Computed values

tetragonal LaSbO4 (I41/a, #88) by SG4 (remark: without LO-TO splitting) -> highest zone-center phonon 719 cm-1
tetragonal AgAlSnS4 (I-4, #82) by DFT (LDA) (remark: doubtful: it includes the strain energy of another functional's geometry) -> formation energy -0.64 eV/atom
Sc3TaO7 (C2221) by DFT-PBEsol (remark: without LO-TO splitting) -> highest zone-center phonon 928 cm-1
C15 ZrCr2 (Fd-3m) by DFT-PBEsol -> density of states within about 0.2 eV of the Fermi level 0.670 states/eV per atom, shear modulus (Hill average) 54.77 GPa, Young's modulus (Hill average) 150.2 GPa, elastic constant C11 264.5 GPa, elastic constant C12 159.2 GPa, elastic constant C44 56.23 GPa